Computed values

WMoNi2 [#123], point defect Ta(W), on 1 of 8 sublattice sites | BEEF-vdW | density of electronic states g(E) within roughly 0.4 eV on either side of the Fermi level: 0.937 states/eV per atom
AlB2 [P6/mmm], O substituting for B, 1 in 36 | r2SCAN meta-GGA | cell length a: 3.010 Å | unit cell dimension c: 3.278 Å | mean distance between the dopant and its 3 nearest neighbours: 1.714 Å | relative change in volume per atom: 1.471 %
BaSrAg2Zn2 [#164], point defect V(Zn)×, periodic cell with 24 atoms | r²SCAN+SOC | density of electronic states g(E) within roughly 0.4 eV on either side of the Fermi level: 0.624 states/eV per atom
SnZnSeTe [#186], 2D slab, 2L | sX-LDA | theoretical E_g: 0.75 eV
Rb3KZn2Sn2 [Pm] | PET-OMat-S (machine-learned potential) | G_H: 6.02 GPa | E_Hill: 15.41 GPa | max. Γ phonon freq. (computed cell): 215.7 cm-1 | Poisson's ratio (Hill): 0.280 | polycrystalline longitudinal sound velocity: 2.389 km s⁻¹ | polycrystalline transverse sound velocity: 1.321 km s⁻¹
SnPt4S7Se3 [#156], point defect Al(Pt) (site 3 of 4), on 1 of 12 sublattice sites | r²SCAN+D3(BJ) | substitution energy E_sub: -1.45 eV
BaSiF6 [Fm-3m] | HSE06 hybrid DFT | ΔH_f: -3.68 eV/atom; vs measured: BaSiF6 (R-3m): formation enthalpy = -3.825 eV/atom (298 K)
La2RhGe [#38], point defect Rh(i)×, periodic cell with 24 atoms | r2SCAN meta-GGA | density of electronic states g(E) within roughly 0.4 eV on either side of the Fermi level: 0.688 states/eV per atom